According to HSE06+D3(BJ), trigonal SiO2 (P-3m1) has a calculated band gap of 8.63 eV. Experimentally, SiO2 (phase not stated) has a band gap of 9.0 eV (indirect).

According to PET-OMat-S (machine-learned potential), orthorhombic AcZn2PAs2N2 (Fmm2) has a volume of 17.8 Å³/atom.